Computed values

DFT-PBEsol predicts that Pd/Pd(2 ML)/Mo(110) (single adatom, pseudomorphic film) (remark: not checked against measurements; the adatom is partly embedded, or the surface buckles under it; probably depends on the cell's size; the added element's arrangement is assumed) has a hopping barrier along the easiest diffusion direction of 0.526 eV and an adatom–substrate atom exchange barrier of 1.041 eV.
r²SCAN+rVV10 gives a single C adatom on Re(0001) (remark: this method missed its lab check on barriers) a hopping barrier along the easiest diffusion direction of 0.477 eV.
RPBE gives a Na adatom on Cu(110) (remark: the same calculation in r2SCAN+rVV10 missed its lab check on barriers) a hopping barrier along the easiest diffusion direction of 0.053 eV, an E_a for hopping along the second-fastest diffusion direction of 0.392 eV and an adatom–substrate atom exchange barrier of 0.574 eV.
DFT-PBEsol gives one Co adatom on the Ir(111) surface biaxially compressed by 3% (remark: not checked against measurements) a hopping barrier along the easiest diffusion direction of 0.196 eV.
r²SCAN+rVV10 predicts that an Ag monomer on bare InP(110) (remark: this method missed its lab check on barriers) has a hopping barrier along the easiest diffusion direction of 0.266 eV and an E_a for hopping along the second-fastest diffusion direction of 0.902 eV.
rev-vdW-DF2 gives Cu₁ on 1.5% biaxially strained (tensile) monolayer WS2 (remark: the same calculation in r2SCAN+rVV10 missed its lab check on barriers) a hopping barrier along the easiest diffusion direction of 0.170 eV.
DFT-PBEsol gives a single Bi adatom on W(110) (remark: the same calculation in r2SCAN+rVV10 missed its lab check on barriers) a hopping barrier along the easiest diffusion direction of 0.555 eV.
DFT-PBEsol gives a Co adatom on Nb(100) (remark: the same calculation in r2SCAN+rVV10 missed its lab check on barriers) a hopping barrier along the easiest diffusion direction of 0.989 eV and an adatom–substrate atom exchange barrier of 1.289 eV.